Simulation summary

LuAuSi (P-6m2) / r2SCAN + SOC (remark: The undoped crystal's own electrons and holes change the coefficient by 10 μV/K or more up to 10²⁰ per cm³ at 300 K, up to 10²⁰ at 600 K and up to 10²¹ at 900 K, and the second set's often at heavier doping and lower temperature too. Those values, of which some even have their sign reversed, hang on the overlap, and on giving electrons and holes the same relaxation time. r2SCAN can close a real gap. HSE06 gives these bands no gap) / thermopower of the undoped material at 300 K assuming DOS-proportional scattering: 54 μV K⁻¹ / thermopower of the undoped material at 600 K assuming DOS-proportional scattering: 67 μV K⁻¹ / thermopower of the undoped material at 900 K assuming DOS-proportional scattering: 59 μV K⁻¹
SrMnP2O7 (P21/c), at 300 K / r2SCAN+U / median mean free path of heat carriers: 21 nm / median velocity of the phonons responsible for heat conduction: 2.7 km/s / median lifetime of heat-carrying phonons: 6.3 ps
orthorhombic MoP (molybdenum phosphide) (No. 62) / r²SCAN / ħω_ph at 50% of cumulative ρ(77 K): 19 meV
alpha-titanium nitride bromide, temperature: 300 K / r2SCAN+rVV10 / lattice thermal conductivity κ_L in the a direction: 18 W m-1 K-1 / lattice thermal conductivity κ_l in the b direction: 12 W m-1 K-1 / lattice thermal conductivity along [001]: 1.3 W m-1 K-1